First-principles data

Within transition-state theory on rev-vdW-DF2//r2SCAN+rVV10 (no better than guessing on published processes), the initial uptake of tris(cyclopentadienyl)lanthanum with no inhibitor on clean W(110) compared with amorphous HfO2 with an OH density of 6.7 nm⁻² (p_precursor = 10 Pa) (remark: this method missed its lab check on sticking probabilities; first steps on ideal surfaces, not a film's selectivity; one patch of a glass that a learned potential made; this approach missed its lab check on selectivity; uptake on W(110) may be too high) is found to have a decadic logarithm of the uptake rate ratio r(W(110))/r(HfO2) at 150 °C of 0.0, a decadic logarithm of the uptake rate ratio r(W(110))/r(HfO2) at 250 °C of 0.0 and a decadic logarithm of the uptake rate ratio r(W(110))/r(HfO2) at 350 °C of 0.0.